First-principles data

[harmonic transition-state theory on optB88-vdW//rev-vdW-DF2] the reaction Ru(dmbd)* + O* → Ru(CH3C(CH)C(CH2)CH3)* + OH* on Ru(10-15), dmbd: 2,3-dimethylbutadiene (remark: the same calculation in rev-vdW-DF2 missed its lab check on barriers): log10 of the site-normalized forward rate constant in s⁻¹ at unit coverages, 200 °C = -2.6, log10 of the site-normalized forward rate constant in s⁻¹ at unit coverages, 300 °C = 0.2, log10 of the site-normalized forward rate constant in s⁻¹ at unit coverages, 400 °C = 2.2, log₁₀(k_−1/s⁻¹), reverse step, per site with θ = 1 for each reacting adsorbate, T = 300 °C = 2.1
[harmonic transition-state theory on RPBE//rev-vdW-DF2] reaction SiI* + H* → HI* + Si* on Si-terminated ZrSi2(021) (axes c < a < b) (remark: a lower path, on which other bonds change too, may exist; only an estimate, as no saddle converged): log10 of the site-normalized forward rate constant in s⁻¹ at unit coverages, 200 °C = -3.4, log10 of the site-normalized forward rate constant in s⁻¹ at unit coverages, 300 °C = -0.5, log10 of the site-normalized forward rate constant in s⁻¹ at unit coverages, 400 °C = 1.5, log₁₀(k_−1/s⁻¹), reverse step, per site with θ = 1 for each reacting adsorbate, T = 300 °C = 12.4
[harmonic transition-state theory on optB88-vdW//rev-vdW-DF2] splitting of surface-bound Mo(NH2)(CO)2 into surface-bound Mo(NH)(CO)2 and one hydrogen adatom on the (001) face of beta-Mo2N terminated by molybdenum and nitrogen (remark: the same calculation in rev-vdW-DF2 missed its lab check on barriers; the surface itself rearranges): decadic logarithm of the forward rate coefficient in s⁻¹ at 200 °C = -6.2, decadic logarithm of the forward rate coefficient in s⁻¹ at 300 °C = -2.8, decadic logarithm of the forward rate coefficient in s⁻¹ at 400 °C = -0.5
[harmonic transition-state theory on optB88-vdW//rev-vdW-DF2] the reaction Si3H8* → SiH3SiHSiH3* + H* on Ni/Si-terminated NiSi(010) (axes b < a < c) (remark: the same calculation in rev-vdW-DF2 missed its lab check on barriers; an adsorbate has partly split; further bonds break past the saddle): decadic logarithm of the forward rate coefficient in s⁻¹ at 200 °C = 11.3, decadic logarithm of the forward rate coefficient in s⁻¹ at 300 °C = 11.6, decadic logarithm of the forward rate coefficient in s⁻¹ at 400 °C = 11.8
[harmonic transition-state theory on optB88-vdW//rev-vdW-DF2] Ir(CH3C(O)CHC(CH2)O)(CO)2* → Ir(CO)2* + CH3C(O)CHC(CH2)O* on the Al/Ir-terminated IrAl(110) surface (remark: the same calculation in rev-vdW-DF2 missed its lab check on barriers): decadic logarithm of the forward rate coefficient in s⁻¹ at 200 °C = 3.4, decadic logarithm of the forward rate coefficient in s⁻¹ at 300 °C = 5.3, decadic logarithm of the forward rate coefficient in s⁻¹ at 400 °C = 6.6, log₁₀(k_−1/s⁻¹), reverse step, per site with θ = 1 for each reacting adsorbate, T = 300 °C = 0.5
[harmonic transition-state theory on optB88-vdW//rev-vdW-DF2] elementary step CCC* → C2* + C* on NiAl(110) with mixed Al/Ni termination (remark: the same calculation in rev-vdW-DF2 missed its lab check on barriers): decadic logarithm of the forward rate coefficient in s⁻¹ at 200 °C = 0.3, decadic logarithm of the forward rate coefficient in s⁻¹ at 300 °C = 2.5, decadic logarithm of the forward rate coefficient in s⁻¹ at 400 °C = 4.1, log₁₀(k_−1/s⁻¹), reverse step, per site with θ = 1 for each reacting adsorbate, T = 300 °C = -1.2
[harmonic transition-state theory on r2SCAN+rVV10//rev-vdW-DF2] CH3C(CH2)NH2(a) → CH2C(CH2)NH2(a) + H(a) on the Al-terminated (001) face of θ-CuAl2 (remark: the same calculation in rev-vdW-DF2 missed its lab check on barriers): decadic logarithm of the forward rate coefficient in s⁻¹ at 200 °C = -3.1, decadic logarithm of the forward rate coefficient in s⁻¹ at 300 °C = -0.2, decadic logarithm of the forward rate coefficient in s⁻¹ at 400 °C = 1.9, log₁₀(k_−1/s⁻¹), reverse step, per site with θ = 1 for each reacting adsorbate, T = 300 °C = 5.4, reactive sticking coefficient at 300 °C (log10) = -1.0
[harmonic transition-state theory on rev-vdW-DF2] surface dissociation step CH3NH* + * → CH3N* + H* on Co/Si-terminated CoSi(100) (remark: this method missed its lab check on barriers): decadic logarithm of the forward rate coefficient in s⁻¹ at 200 °C = -0.1, decadic logarithm of the forward rate coefficient in s⁻¹ at 300 °C = 2.3, decadic logarithm of the forward rate coefficient in s⁻¹ at 400 °C = 3.9, log₁₀(k_−1/s⁻¹), reverse step, per site with θ = 1 for each reacting adsorbate, T = 300 °C = 5.3
[harmonic transition-state theory on rev-vdW-DF2] transfer of the N(CH3)2 ligand from adsorbed Mo(N(CH3)2) to the Mo(110) surface, giving Mo* and N(CH3)2* (remark: this method missed its lab check on barriers): decadic logarithm of the forward rate coefficient in s⁻¹ at 200 °C = 7.9, decadic logarithm of the forward rate coefficient in s⁻¹ at 300 °C = 8.7, decadic logarithm of the forward rate coefficient in s⁻¹ at 400 °C = 9.3, log₁₀(k_−1/s⁻¹), reverse step, per site with θ = 1 for each reacting adsorbate, T = 300 °C = 7.3
[harmonic transition-state theory on optB88-vdW//rev-vdW-DF2] reaction SiHF2(a) → SiF2(a) + H(a) on RhSi(011) in the MnP structure with Si termination (axes b < a < c) (remark: the same calculation in rev-vdW-DF2 missed its lab check on barriers): decadic logarithm of the forward rate coefficient in s⁻¹ at 200 °C = 10.8, decadic logarithm of the forward rate coefficient in s⁻¹ at 300 °C = 11.2, decadic logarithm of the forward rate coefficient in s⁻¹ at 400 °C = 11.6, log₁₀(k_−1/s⁻¹), reverse step, per site with θ = 1 for each reacting adsorbate, T = 300 °C = 8.9
[harmonic transition-state theory on r2SCAN+rVV10//rev-vdW-DF2] surface reaction NH3(ads) + O(ads) → NH2(ads) + OH(ads) on Ir(111) bearing 7.8 preadsorbed O per nm², slab area 1.03 × 10⁻¹⁴ cm² per cell (remark: the same calculation in rev-vdW-DF2 missed its lab check on clean surfaces' barriers): log10 of the site-normalized forward rate constant in s⁻¹ at unit coverages, 200 °C = 4.6, log10 of the site-normalized forward rate constant in s⁻¹ at unit coverages, 300 °C = 6.2, log10 of the site-normalized forward rate constant in s⁻¹ at unit coverages, 400 °C = 7.3, log₁₀(k_−1/s⁻¹), reverse step, per site with θ = 1 for each reacting adsorbate, T = 300 °C = 13.1
[harmonic transition-state theory on rev-vdW-DF2] elementary step SiCl3N(C(CH3)(NCH3))(CH3)* → SiCl2N(C(CH3)(NCH3))(CH3)* + Cl* on CsCl-structured RuSi(110) with mixed Ru/Si termination (remark: this method missed its lab check on barriers; an adsorbed state has a lower form, perhaps behind a barrier; a lower, chelated state may have been missed): decadic logarithm of the forward rate coefficient in s⁻¹ at 200 °C = 5.3, decadic logarithm of the forward rate coefficient in s⁻¹ at 300 °C = 6.5, decadic logarithm of the forward rate coefficient in s⁻¹ at 400 °C = 7.3
[harmonic transition-state theory on rev-vdW-DF2] the reaction CHCHCCHC* → CHCCCHC* + H* on Si-terminated C49-TiSi2(021) (axes a < c < b) (remark: this method missed its lab check on barriers; the saddle has no imaginary mode on a rigid slab): decadic logarithm of the forward rate coefficient in s⁻¹ at 200 °C = -5.0, decadic logarithm of the forward rate coefficient in s⁻¹ at 300 °C = -1.7, decadic logarithm of the forward rate coefficient in s⁻¹ at 400 °C = 0.7
[harmonic transition-state theory on r2SCAN+rVV10//rev-vdW-DF2] the reaction CH3N(CH3)CHO* + O* → CH3N(CH3)CO* + OH* on Cu(111) (remark: the same calculation in rev-vdW-DF2 missed its lab check on barriers): log10 of the site-normalized forward rate constant in s⁻¹ at unit coverages, 200 °C = 6.1, log10 of the site-normalized forward rate constant in s⁻¹ at unit coverages, 300 °C = 7.3, log10 of the site-normalized forward rate constant in s⁻¹ at unit coverages, 400 °C = 8.1, log₁₀(k_−1/s⁻¹), reverse step, per site with θ = 1 for each reacting adsorbate, T = 300 °C = 4.3
[harmonic transition-state theory on r2SCAN+rVV10//rev-vdW-DF2] WOF4* → WOF3* + F* on the Si-terminated tetragonal WSi2(112) surface (remark: the same calculation in rev-vdW-DF2 missed its lab check on barriers; the saddle is mainly another motion than the bond's breaking): decadic logarithm of the forward rate coefficient in s⁻¹ at 200 °C = 13.0, decadic logarithm of the forward rate coefficient in s⁻¹ at 300 °C = 13.1, decadic logarithm of the forward rate coefficient in s⁻¹ at 400 °C = 13.1, log₁₀(k_−1/s⁻¹), reverse step, per site with θ = 1 for each reacting adsorbate, T = 300 °C = -10.3, reactive sticking coefficient at 300 °C (log10) = 0.0
[harmonic transition-state theory on rev-vdW-DF2] Ta(CH3)I4* → TaI4* + CH3* on Al-terminated Al3Ta(110) (remark: this method missed its lab check on barriers): decadic logarithm of the forward rate coefficient in s⁻¹ at 200 °C = 9.7, decadic logarithm of the forward rate coefficient in s⁻¹ at 300 °C = 10.3, decadic logarithm of the forward rate coefficient in s⁻¹ at 400 °C = 10.6, log₁₀(k_−1/s⁻¹), reverse step, per site with θ = 1 for each reacting adsorbate, T = 300 °C = -0.1
[harmonic transition-state theory on optB88-vdW//rev-vdW-DF2] dissociation of adsorbed CH3C(CH)CH3 into adsorbed CH3C(C)CH3 and H on W(110) (remark: the same calculation in rev-vdW-DF2 missed its lab check on barriers): decadic logarithm of the forward rate coefficient in s⁻¹ at 200 °C = 10.7, decadic logarithm of the forward rate coefficient in s⁻¹ at 300 °C = 11.2, decadic logarithm of the forward rate coefficient in s⁻¹ at 400 °C = 11.6, log₁₀(k_−1/s⁻¹), reverse step, per site with θ = 1 for each reacting adsorbate, T = 300 °C = 5.4
[harmonic transition-state theory on rev-vdW-DF2] dissociation of adsorbed NiO(CH2CHCH2) into adsorbed Ni(CH2CHCH2) and O on Ni(111) (remark: this method missed its lab check on barriers; the saddle has no imaginary mode on a rigid slab): decadic logarithm of the forward rate coefficient in s⁻¹ at 200 °C = 8.6, decadic logarithm of the forward rate coefficient in s⁻¹ at 300 °C = 9.4, decadic logarithm of the forward rate coefficient in s⁻¹ at 400 °C = 9.9, log₁₀(k_−1/s⁻¹), reverse step, per site with θ = 1 for each reacting adsorbate, T = 300 °C = 10.6
[harmonic transition-state theory on rev-vdW-DF2] surface reaction SiH4(ads) + F(ads) → SiH3(ads) + HF(ads) on Si-terminated hexagonal MoSi2(10-11) (remark: this method missed its lab check on barriers): log10 of the site-normalized forward rate constant in s⁻¹ at unit coverages, 200 °C = -5.4, log10 of the site-normalized forward rate constant in s⁻¹ at unit coverages, 300 °C = -2.5, log10 of the site-normalized forward rate constant in s⁻¹ at unit coverages, 400 °C = -0.4, log₁₀(k_−1/s⁻¹), reverse step, per site with θ = 1 for each reacting adsorbate, T = 300 °C = 2.1
[harmonic transition-state theory on optB88-vdW//rev-vdW-DF2] H2* + F* → HF* + H* on TaSi2 (10-12), Si-terminated surface (remark: the same calculation in rev-vdW-DF2 missed its lab check on barriers; DFT didn't follow the whole path): log10 of the site-normalized forward rate constant in s⁻¹ at unit coverages, 200 °C = -3.1, log10 of the site-normalized forward rate constant in s⁻¹ at unit coverages, 300 °C = -1.1, log10 of the site-normalized forward rate constant in s⁻¹ at unit coverages, 400 °C = 0.4, log₁₀(k_−1/s⁻¹), reverse step, per site with θ = 1 for each reacting adsorbate, T = 300 °C = 8.3
[harmonic transition-state theory on optB88-vdW//rev-vdW-DF2] TiBr2* + H* → TiBr* + HBr* on γ-TiAl(110) (Al termination) (remark: the same calculation in rev-vdW-DF2 missed its lab check on barriers): log10 of the site-normalized forward rate constant in s⁻¹ at unit coverages, 200 °C = -12.8, log10 of the site-normalized forward rate constant in s⁻¹ at unit coverages, 300 °C = -8.2, log10 of the site-normalized forward rate constant in s⁻¹ at unit coverages, 400 °C = -5.0, log₁₀(k_−1/s⁻¹), reverse step, per site with θ = 1 for each reacting adsorbate, T = 300 °C = 12.0
[harmonic transition-state theory on RPBE//rev-vdW-DF2] Ru(PF3)4* → Ru(PF3)3* + PF3* on Al-terminated RuAl(100): decadic logarithm of the forward rate coefficient in s⁻¹ at 200 °C = 1.5, decadic logarithm of the forward rate coefficient in s⁻¹ at 300 °C = 3.6, decadic logarithm of the forward rate coefficient in s⁻¹ at 400 °C = 5.0
[harmonic transition-state theory on RPBE//rev-vdW-DF2] the reaction Ti(N(CH3)2)2(NH)* → Ti(N(CH3)2)2N* + H* on N/Ti-terminated TiN(100): decadic logarithm of the forward rate coefficient in s⁻¹ at 200 °C = 0.1, decadic logarithm of the forward rate coefficient in s⁻¹ at 300 °C = 2.2, decadic logarithm of the forward rate coefficient in s⁻¹ at 400 °C = 3.7, log₁₀(k_−1/s⁻¹), reverse step, per site with θ = 1 for each reacting adsorbate, T = 300 °C = 7.3
[harmonic transition-state theory on r2SCAN+rVV10//rev-vdW-DF2] cleavage of hydrogen from surface-bound CHC, with C2 and H both staying adsorbed, on Mo3Si(110) terminated by silicon (remark: the same calculation in rev-vdW-DF2 missed its lab check on barriers): decadic logarithm of the forward rate coefficient in s⁻¹ at 200 °C = 4.0, decadic logarithm of the forward rate coefficient in s⁻¹ at 300 °C = 5.6, decadic logarithm of the forward rate coefficient in s⁻¹ at 400 °C = 6.8, log₁₀(k_−1/s⁻¹), reverse step, per site with θ = 1 for each reacting adsorbate, T = 300 °C = 8.9
[harmonic transition-state theory on RPBE//rev-vdW-DF2] cleavage of iodine from surface-bound AlH2I, with AlH2 and I both staying adsorbed, on Al3Ti(110) terminated by aluminum: decadic logarithm of the forward rate coefficient in s⁻¹ at 200 °C = 10.3, decadic logarithm of the forward rate coefficient in s⁻¹ at 300 °C = 10.8, decadic logarithm of the forward rate coefficient in s⁻¹ at 400 °C = 11.1, log₁₀(k_−1/s⁻¹), reverse step, per site with θ = 1 for each reacting adsorbate, T = 300 °C = 11.6, reactive sticking coefficient at 300 °C (log10) = 0.0
[harmonic transition-state theory on optB88-vdW//rev-vdW-DF2] dissociation of adsorbed C2H2 into 2 adsorbed CH on the Si/Ti-terminated Ti5Si3(0001) surface (remark: the same calculation in rev-vdW-DF2 missed its lab check on barriers; the program warned about an electronic state; the saddle has no imaginary mode on a rigid slab; the barrier may be too low, as DFT didn't follow the whole path): decadic logarithm of the forward rate coefficient in s⁻¹ at 200 °C = -4.7, decadic logarithm of the forward rate coefficient in s⁻¹ at 300 °C = -1.5, decadic logarithm of the forward rate coefficient in s⁻¹ at 400 °C = 0.8, log₁₀(k_−1/s⁻¹), reverse step, per site with θ = 1 for each reacting adsorbate, T = 300 °C = 0.3
[harmonic transition-state theory on RPBE//rev-vdW-DF2] reaction NO* → N* + O* on N-terminated ε-TaN(10-11): decadic logarithm of the forward rate coefficient in s⁻¹ at 200 °C = 9.2, decadic logarithm of the forward rate coefficient in s⁻¹ at 300 °C = 9.9, decadic logarithm of the forward rate coefficient in s⁻¹ at 400 °C = 10.4, log₁₀(k_−1/s⁻¹), reverse step, per site with θ = 1 for each reacting adsorbate, T = 300 °C = -15.2
[harmonic transition-state theory on RPBE//rev-vdW-DF2] reaction Rh(CH2CHCHCH2)(Cp)* → Rh(CH2CHCCH2)(Cp)* + H* on Rh(211) precovered with 11.2 H per nm², slab area 1.78 × 10⁻¹⁴ cm² per cell (remark: may be too fast, as any rise to the separated fragments isn't counted): decadic logarithm of the forward rate coefficient in s⁻¹ at 200 °C = 7.6, decadic logarithm of the forward rate coefficient in s⁻¹ at 300 °C = 8.6, decadic logarithm of the forward rate coefficient in s⁻¹ at 400 °C = 9.3, base-10 logarithm of the reaction probability per incident gas molecule at 300 °C, if not blocked by the layer = -9.5
[harmonic transition-state theory on RPBE//rev-vdW-DF2] the reaction cyclo[C(CH2CH3)(SiI3)CHCHCHCH]* → (EtCp)* + SiI3* on Si-terminated CoSi2(111) (remark: the reactant is unbound in this method, so this means little): decadic logarithm of the forward rate coefficient in s⁻¹ at 200 °C = -1.5, decadic logarithm of the forward rate coefficient in s⁻¹ at 300 °C = 0.9, decadic logarithm of the forward rate coefficient in s⁻¹ at 400 °C = 2.6
[harmonic transition-state theory on optB88-vdW//rev-vdW-DF2] the reaction CH3OH* → CH3O* + H* on Al/Sc-terminated Al3Sc(111) (remark: the same calculation in rev-vdW-DF2 missed its lab check on barriers): decadic logarithm of the forward rate coefficient in s⁻¹ at 200 °C = 8.6, decadic logarithm of the forward rate coefficient in s⁻¹ at 300 °C = 9.3, decadic logarithm of the forward rate coefficient in s⁻¹ at 400 °C = 9.9, log₁₀(k_−1/s⁻¹), reverse step, per site with θ = 1 for each reacting adsorbate, T = 300 °C = -2.5, reactive sticking coefficient at 300 °C (log10) = 0.0
[harmonic transition-state theory on r2SCAN+rVV10//rev-vdW-DF2] reaction CHNH* → CH* + NH* on Ni-terminated δ-Ni2Si(100) (axes b < a < c) (remark: the same calculation in rev-vdW-DF2 missed its lab check on barriers): decadic logarithm of the forward rate coefficient in s⁻¹ at 200 °C = -0.8, decadic logarithm of the forward rate coefficient in s⁻¹ at 300 °C = 1.6, decadic logarithm of the forward rate coefficient in s⁻¹ at 400 °C = 3.4, log₁₀(k_−1/s⁻¹), reverse step, per site with θ = 1 for each reacting adsorbate, T = 300 °C = 4.8